According to WC, hexagonal Hg [P6/mmm, no. 191] (+1.6% uniaxial strain along [0001], other dimensions held) has a mean Fermi velocity of 9.941 10⁵ m/s.
According to DFT-PBE, SrCaHfAlO6 [F-43m] (-1.5% biaxial strain in the (001) plane) has a density of 5.898 g/cm³, a mean distance to the nearest neighbour of 2.068 Å, a shortest distance from O to its first shell of neighbours of 1.858 Å, a longest distance from O to its first shell of neighbours of 2.067 Å and a strain normal to the (001) plane of 1.003 %.
At the PET-OMat-S (machine-learned potential) level, hexagonal CoNi4Cu5 [P-6m2, no. 187] shows a volume of 11.2 Å³ per atom.
According to optB88-vdW, orthorhombic WMo2N3 [Cmc2_1, no. 36] (at 10 GPa) has a calculated band gap of 0.00 eV.
According to SCAN, Cs2AgGaCl6 [P-3m1] (+2.4% uniaxial strain along [0001], other dimensions held) (remark: doubtful) has a hole mass (harmonic mean over directions) of 4.774 m_e.
At the DFT-PBE level, cubic PtPdSi [F-43m, no. 216] shows a volume of 17.3 Å³ per atom.
According to DFT-PBEsol, Ba2HfNbO6 [P4/mmm] has a density of 7.628 g/cm³, a mean distance to the nearest neighbour of 2.221 Å, a lattice constant a of 4.114 Å, a lattice constant c of 8.256 Å and a mean distance from the Nb site to its 6 nearest neighbours of 2.051 Å.
At the MACE-MPA-0 (machine-learned potential) level, WMo [Cmmm] (-2% biaxial strain in the (001) plane) shows an energy relative to the unstrained cell of 22.67 meV/atom and a mean in-plane stress, positive in tension of -12.00 GPa.
According to rev-vdW-DF2, PbMgS2 [P-6m2] has a density of 4.127 g/cm³, a mean distance to the nearest neighbour of 2.547 Å, a lattice constant a of 4.081 Å, a lattice constant c of 16.49 Å and a mean distance from the Mg site to its 3 nearest neighbours of 2.372 Å.
According to PBE+D4, a sheet of ZnIn2S4 (+2.4% biaxial strain in its plane) has a lowest optical phonon at the zone centre (negative if imaginary) of 25.42 cm⁻¹.
According to DFT-PBE, rhombohedral InAlZnO4 [R3m, no. 160] (+2% biaxial strain in the (0001) plane, other dimensions held) has an energy relative to the unstrained cell of 9.731 meV/atom and a mean in-plane stress, positive in tension of 6.638 GPa.
At the MACE-MPA-0 (machine-learned potential) level, Zr4S5Se3 [Cm] shows a formation energy of -1.43 eV per atom.
According to BLYP, tetragonal KLaTi2O6 [P4/mmm, no. 123] has an energy relative to the Pmm2 order of 22.33 meV/atom.
At the DFT-PBEsol level, BaPbTi2O6 [Amm2] (at 6 GPa) shows a calculated smallest direct gap of 2.160 eV.
According to PET-OMat-S (machine-learned potential), tetragonal Ti2WAl9 [P4/mmm, no. 123] has a volume of 15.6 Å³ per atom.
According to PET-OMat-S (machine-learned potential), trigonal IrCo2Ag [P3m1, no. 156] has a formation energy of 0.21 eV per atom.
At the HSEsol level, trigonal Ge2Sc2Te5 [P-3m1, no. 164] (-2.4% biaxial strain in the (0001) plane) shows a calculated band gap of 0.81 eV.
At the PBEsol+U level, HfZrTi2O8 [Cm] shows a calculated band gap of 3.71 eV.
According to PET-OMat-S (machine-learned potential), Li7Mn4CoO12 [C2] (+2% biaxial strain in the (001) plane, other dimensions held) (remark: not the ground state) has an energy relative to the unstrained cell of 7.012 meV/atom and a mean in-plane stress, positive in tension of 6.099 GPa.
At the PW91 level, tetragonal BaMn2As2 [I4/mmm, no. 139] (at 20 GPa) shows a magnetic moment of 0.59 μB per atom.
According to HSE06@PBE, tetragonal ZnSnO2 [P4mm, no. 99] has a calculated smallest direct gap of 2.471 eV.
According to DFT-PBEsol, trigonal LaHfTaO6 [P312, no. 149] has a calculated band gap of 4.19 eV.
According to DFT-PBEsol, cubic Sn3C5 [P-43m, no. 215] has a volume of 12.8 Å³ per atom.
According to DFT-r2SCAN, tetragonal Hf2ZrTiO8 [I-42m, no. 121] (-2% uniaxial strain along [110]) has a volume of 10.9 Å³ per atom.